{"formula": "Sr2PbO4", "sg": "I4/mmm", "case": "lattice parameters set to Sr2GeO4 values", "xc": "DFT (PBEsol)", "remark": "without LO-TO splitting", "highest zone-center phonon frequency [cm⁻¹]": 1062}
{"formula": "NbSn3S8", "sg": "P-3m1", "case": "1 GPa", "xc": "HSE06+D3(BJ)", "remark": "without LO-TO splitting", "highest zone-center phonon frequency [cm⁻¹]": 361}
{"formula": "In2Ga2NSb3", "sg": "P3m1", "case": "+3.6% shear, axes [11-20] and [0001]", "xc": "DFT (r2SCAN)", "remark": "without LO-TO splitting", "highest zone-center phonon frequency [cm⁻¹]": 508}
{"formula": "MgP2O6", "sg": "P-31m", "case": "lattice parameters set to MgAs2O6 values", "xc": "DFT (PBEsol)", "remark": "without LO-TO splitting", "highest zone-center phonon frequency [cm⁻¹]": 785}
{"formula": "In3Al2P5", "sg": "R3m", "xc": "PET-OMat-S (machine-learned potential)", "remark": "without LO-TO splitting", "highest zone-center phonon frequency [cm⁻¹]": 433}
{"formula": "Pd2SiGe2", "sg": "Cm", "xc": "DFT (PBEsol)", "remark": "without LO-TO splitting", "highest zone-center phonon frequency [cm⁻¹]": 376}
{"formula": "CdGeN2", "sg": "R-3m", "xc": "PET-OMat-S (machine-learned potential)", "remark": "without LO-TO splitting", "highest zone-center phonon frequency [cm⁻¹]": 872}
{"formula": "CsVCl6", "sg": "R-3", "xc": "DFT (PBEsol)", "remark": "without LO-TO splitting", "highest zone-center phonon frequency [cm⁻¹]": 342}